Calculated properties

According to PBE, the (110) surface of Heusler Fe2SnTi (space group Fm-3m) (6.3 Å thick film) (remark: doubtful) has a near-Fermi-level density of states (DOS, window half-width ≈ 0.2 eV) of 1.351 states/eV per atom.

According to PBEsol, BrCrLiP (space group P3m1) has a net spin moment of 0.75 μB per atom.

At the PBE level, CGe2Si2 (space group Cm) shows a cell parameter a of 6.320 Å, a lattice constant b of 3.653 Å and a c-axis length of 15.39 Å.

At the PBE level, C substituting for N (site 3 of 4) in Ge3N4 (space group P31c) (1 in 16) (remark: doubtful) shows a net spin magnetic moment per cell of 0.500 μB and a maximum local spin moment of 0.126 μB.